Calculated properties

Mo (Im-3m), randomly placed F atoms on Mo sites, 6.0 per 100 lattice sites / DFT-PBEsol (remark: many defects may have changed form on relaxing) / RMS atomic displacement from lattice sites: 0.28 angstrom / largest principal strain against the equal-volume perfect lattice in any cell, good to 2 points: 0.2 %